Task: estimate the DFT (r2SCAN) result for Ca2Ru2O7 in Ima2, orthorhombic.
Answer: average Ca vibrational frequency ωav 185 cm⁻¹, average Ru vibrational frequency ωav 255 cm⁻¹ and average O vibrational frequency ωav 419 cm⁻¹

Task: estimate the r²SCAN+rVV10 result for Nd3AgSiSe7 in P63.
Answer: average Ag vibrational frequency ωav 106 cm⁻¹, average Nd vibrational frequency ωav 102 cm⁻¹, average Si vibrational frequency ωav 366 cm⁻¹ and average Se vibrational frequency ωav 146 cm⁻¹

Task: estimate the DFT (r2SCAN) result for AlB2-type chromium diboride.
Answer: average Cr vibrational frequency ωav 246 cm⁻¹ and average B vibrational frequency ωav 653 cm⁻¹

Q: What does r²SCAN+rVV10 give for Ag6TaVS8 in P-4m2, tetragonal?
A: The average Ag vibrational frequency ωav is 84 cm⁻¹, the average Ta vibrational frequency ωav is 150 cm⁻¹, the average V vibrational frequency ωav is 285 cm⁻¹ and the average S vibrational frequency ωav is 265 cm⁻¹.

Task: estimate the DFT (r2SCAN) result for MgNbOsAl in F-43m.
Answer: average Mg vibrational frequency ωav 302 cm⁻¹, average Nb vibrational frequency ωav 208 cm⁻¹, average Os vibrational frequency ωav 131 cm⁻¹ and average Al vibrational frequency ωav 292 cm⁻¹

Q: What does r²SCAN+rVV10 give for CuIn3P2Te2 in P-4m2, tetragonal?
A: The average Cu vibrational frequency ωav is 130 cm⁻¹, the average In vibrational frequency ωav is 119 cm⁻¹, the average P vibrational frequency ωav is 281 cm⁻¹ and the average Te vibrational frequency ωav is 119 cm⁻¹.

Q: What does DFT (r2SCAN) give for Ca2ZnAs2 in Cmc21?
A: The average Ca vibrational frequency ωav is 173 cm⁻¹, the average Zn vibrational frequency ωav is 133 cm⁻¹ and the average As vibrational frequency ωav is 147 cm⁻¹.

Task: estimate the DFT (r2SCAN) result for Ag2ZnSiO4 in Pc, monoclinic.
Answer: average Ag vibrational frequency ωav 75 cm⁻¹, average Zn vibrational frequency ωav 183 cm⁻¹, average Si vibrational frequency ωav 563 cm⁻¹ and average O vibrational frequency ωav 465 cm⁻¹

Task: estimate the DFT (r2SCAN) result for β-NaFeO2-type magnesium silicon nitride.
Answer: average Mg vibrational frequency ωav 334 cm⁻¹, average Si vibrational frequency ωav 530 cm⁻¹ and average N vibrational frequency ωav 629 cm⁻¹

Q: What does r²SCAN+U give for BaMnB2O5 in P21/c, monoclinic?
A: The average Ba vibrational frequency ωav is 103 cm⁻¹, the average Mn vibrational frequency ωav is 201 cm⁻¹, the average B vibrational frequency ωav is 893 cm⁻¹ and the average O vibrational frequency ωav is 484 cm⁻¹.

Task: estimate the DFT (r2SCAN) result for Cu3AsSe2S2 in Fmm2, orthorhombic.
Answer: phonon band center 167 cm⁻¹, Debye temp. (from avg. phonon frequency) 321 K, widest phononic band gap 20 cm⁻¹, zero-point energy correction 31.1 meV atom⁻¹ and specific heat at constant volume at 298 K 0.383 J g⁻¹ K⁻¹

Q: What does r²SCAN+U+rVV10 give for Co(O2)F2 in P2/c, monoclinic?
A: The average Co vibrational frequency ωav is 214 cm⁻¹, the average O vibrational frequency ωav is 332 cm⁻¹ and the average F vibrational frequency ωav is 313 cm⁻¹.

Q: What does DFT (r2SCAN) give for Y2RuO6 in P21/c, monoclinic?
A: The phonon band center is 346 cm⁻¹, the Debye temp. (from avg. phonon frequency) is 664 K, the widest phononic band gap is 12 cm⁻¹, the zero-point energy correction is 64.3 meV atom⁻¹ and the specific heat at constant volume at 298 K is 0.464 J g⁻¹ K⁻¹.

Task: estimate the DFT (r2SCAN) result for BaMgAsF in P4/nmm, tetragonal.
Answer: average Ba vibrational frequency ωav 93 cm⁻¹, average Mg vibrational frequency ωav 247 cm⁻¹, average As vibrational frequency ωav 140 cm⁻¹ and average F vibrational frequency ωav 220 cm⁻¹

Q: What does DFT (r2SCAN) give for Co3InSnS2 in R-3m?
A: The phonon band center is 218 cm⁻¹, the Debye temp. (from avg. phonon frequency) is 419 K, the widest phononic band gap is 35 cm⁻¹, the zero-point energy correction is 40.6 meV atom⁻¹ and the specific heat at constant volume at 298 K is 0.330 J g⁻¹ K⁻¹.

Q: What does DFT (r2SCAN) give for RbIn(SeO4)2 in R-3, rhombohedral?
A: The average Rb vibrational frequency ωav is 65 cm⁻¹, the average In vibrational frequency ωav is 163 cm⁻¹, the average Se vibrational frequency ωav is 338 cm⁻¹ and the average O vibrational frequency ωav is 444 cm⁻¹.